Computed values

Calculations on Sr2ZrSnO6 (P4/mmm) with WC yield a volume of 13.9 Å³ per atom. Calculations on trigonal MgZnO₂ (P3m1, #156) (+0.5% biaxial strain in the (0001) plane) with DFT-LDA yield a volume of 11.5 Å³ per atom.